Calculated properties

| formula | space group | system | theory | remark | result |
|---|---|---|---|---|---|
| the gas-phase dissociation Rh(SiH3)(CO)3 → Rh(SiH3)(CO)2 + CO | - | - | CCSD(T)//ωB97X-D3(BJ) | not checked against measurements | bond dissociation energy at 0 K 1.28 eV |
| amorphous In-Ga-Zn oxide (In:Ga:Zn = 2:1:2) | - | O atom (bonded to 2 In and 1 Zn; 3.21 Å from the defect) at an O vacancy with one H 2.2 Å away (charge -1; as H on metal; the missing O was bonded to 3 In and 1 Ga; the metals nearest to the vacant site are Ga at 1.6 Å, In at 2.2 Å, In at 2.5 Å, In at 2.5 Å and Ga at 3.4 Å) | DFT (r2SCAN) | such values missed their lab check; a learned potential made the glass; it may ionize in a larger cell; metals trap two of the electrons, and in HSE06 such forms are almost never as stable as charge +1 | electric quadrupole coupling constant C_Q of the O-17 nucleus 4.44 MHz; EFG asymmetry parameter η 0.33 |
| aluminum nitride AlN | - | manganese dopant on an aluminum site (Mn(Al)), μ_tot(q = +2) = 2 μB, μ_tot(q = +1) = 3 μB | HSE06 + one-dimensional multiphonon theory | other routes probably dominate; such values missed their lab check badly, and real capture can be far faster | σ_p(T = 300 K) for direct multiphonon capture of a hole at a defect of charge +1 1e-21 cm²; σ_p(T = 150 K) for direct multiphonon capture of a hole at a defect of charge +1 1.3e-22 cm²; σ_p(T = 450 K) for direct multiphonon capture of a hole at a defect of charge +1 2.3e-21 cm²; C_p (300 K, direct multiphonon capture, defect charge q = +1 before capture) 9.3e-15 cm³/s; apparent activation energy E_σ for hole capture at charge +1, from the cross-section near 300 K 0.06 eV |
| glassy In2O3 | - | O atom (bonded to 4 In at 2.11 to 2.43 Å), defect-free, melt-quenched sample 7 | LAK on r2SCAN geometries | such values missed their lab check; a learned potential made the glass | electric quadrupole coupling constant C_Q of the O-17 nucleus -2.01 MHz |
| formation of SiHI2* and H* from SiH2I2* on the Ni/Si-terminated NiSi(111) slab with PF3 preadsorbed at a surface density of 2.6 nm⁻² | - | A = 1.16 nm² | r2SCAN+rVV10//rev-vdW-DF2 | not checked against measurements; it may split as it lands; an adsorbed state may be short-lived | energy of reaction with all species adsorbed separately -1.77 eV |
| Ge–O bond cleavage in GeH(SiH3)2-OH (a cluster model of SiGe) by F⁻ in aqueous solution | - | 3 additional explicit H₂O, etchant at 1 mol L⁻¹, associative reaction path | ωB97M-V/SMD//B3LYP-D4 | this method missed its lab check | Gibbs free energy of the reactant complex relative to the separated reactants at 25 °C 26.0 kJ/mol; ΔG of the adduct intermediate with respect to the separate reactants at 25 °C 42.0 kJ/mol; Gibbs free energy of the product complex relative to the separated reactants at 25 °C 87.5 kJ/mol |
| cubic Y2O3 | Ia-3 | Ge on Y's site next to N on O's site, charge -1, spin 1/2, on the Y site with 6 O at a mean 2.28 Å, about C1 symmetry, nucleus: O with 3 Y at 2.13 to 2.22 Å, 2.98 Å from the atom with the most spin | hybrid DFT (HSE06) | this charge is never the stable one | ¹⁷O A_iso -34.2 MHz; anisotropic part b of the ¹⁷O hyperfine interaction (A∥ = a_iso + 2b) -7.47 MHz; quadrupolar coupling constant χ of oxygen-17 -1.46 MHz; EFG asymmetry parameter η 0.79; Voronoi atomic spin population ρ 0.062 electrons; atomic s spin population ρ_s (PAW sphere) 0.004 electrons |
| Rh at the symmetric Σ17 [001] tilt grain boundary with (530) boundary plane in bcc Mo | - | one segregated atom for every 0.87 nm² of boundary | DFT (r2SCAN) | not checked against measurements | solute segregation energy at the fracture surface, lowest-energy site of both surfaces, relative to a substitutional site in bulk Mo (negative means attraction to the surface) -1.49 eV |
| reaction Cu(P(CH3)3)(acac)* → Cu(acac)* + P(CH3)3* on Al-terminated θ-CuAl2(001) precovered with 5.5 CH3 per nm² | - | 1.83 nm² cell, acac: acetylacetonate | rev-vdW-DF2 | this method missed its lab check on clean surfaces' barriers; the surface itself rearranges; the layer rearranges into a higher form than its reference, and a lower one may exist; it may split as it lands; the saddle has no imaginary mode on a rigid slab; further bonds break past the saddle | activation energy (E_a) relative to the adsorbed reactant state 1.52 eV |
| Al on Si's site with added H near the interface of nitrided SiO2 on the polar faces of 4H-SiC | - | 5.8 Å into the 4H-SiC from interface 1 (4H-SiC Si face (0001), SiO2 nitrided) | DFT (r2SCAN) | one site in one model; a metastable level in HSE06; the same calculation in HSE06 missed its lab check | Fermi level above the 4H-SiC VBM at which charge states -1 and -2 have equal formation energy 1.45 eV |
| clean AlSb(110) | - | neutral Si atom on Al's site, 1.61 nm² cell | r2SCAN+rVV10 | - | q_Bader(Si), first atomic layer 0.08 e; second-layer Si Bader charge 0.19 e; Bader charge of the Si atom in the third atomic layer 0.19 e; Si Bader charge (4th atomic layer) 0.20 e; q(Si) from Bader partitioning, layer 6 0.18 e |
| O–O bond cleavage (O2* → 2 O*) on Ir(211) at a Cp precoverage of 1.6 per nm² | - | A = 1.82 nm² | optB88-vdW//rev-vdW-DF2 | the same calculation in rev-vdW-DF2 missed its lab check on clean surfaces' barriers | activation energy (E_a) relative to the adsorbed reactant state 0.00 eV; reverse activation barrier from the separately adsorbed products 2.63 eV |